Calculated properties

With PBEsol+DMFT, we obtain for CaPd3B (P4mm) a largest persistent d-electron local moment in the paramagnet of 0.016 Bohr magnetons, a max. d-shell μ_inst of 0.693 Bohr magnetons and a mass enhancement m*/m of 1.007.

With PBEsol+SOC, we obtain for rock-salt cadmium(II) selenide a D(E) averaged from about 0.4 eV below to about 0.4 eV above EF of 0.356 states/eV per atom and a largest normal-mode wavenumber at the simulation cell's Brillouin-zone center of 158.2 cm-1.

Calculations on NbW3CN3 (P-6m2) with PBEsol yield a ρ(300 K) of 19 uOhm cm.

Calculations on TaIrGe (P-6m2) with r2SCAN yield a crystal density of 16.09 g/cc, a mean NN distance of 2.612 Å, a cell parameter a of 4.308 Å, a length of lattice vector c of 2.862 Å and a Ta-site bond length averaged over the 14 nearest neighbours of 2.868 Å.

Calculations on TeSe3 (R-3c, #167) with PBEsol (remark: doubtful) yield a D(E) averaged from about 0.2 eV below to about 0.2 eV above EF of 0.519 states/eV per atom.

Calculations on GaRu2Ge (Fm-3m, #225) with revTPSS yield an average volume per atom of 13 Å³/atom.

With PBEsol, we obtain for InSb2 (P-3m1, #164) a (ρλ)_ab of 8.888 10⁻¹⁶ Ω m² and a ρλ figure of merit for c-axis transport of 8.082 10⁻¹⁶ Ω m².

With rev-vdW-DF2, we obtain for Ta2HfC3 (Immm) a D(E) averaged from about 0.2 eV below to about 0.2 eV above EF of 0.280 states/eV per atom.

Calculations on PdNbGe (P6_3mc, #186) with HSE06 (remark: doubtful: it includes the strain energy of another functional's geometry) yield a ΔEf of -0.5 eV per atom.

With r2SCAN, we obtain for CdHgZn2Se4 (Amm2) an average volume per atom of 26 Å³/atom.

With LDA, we obtain for InNiTi (P-62m, #189) (remark: doubtful: it includes the strain energy of another functional's geometry) a ΔEf of -0.3 eV per atom.

Calculations on Sc2O2Se (P-3m1, #164) (uniaxial [0001] strain of -3%) with PBEsol yield an average volume per atom of 14 Å³/atom.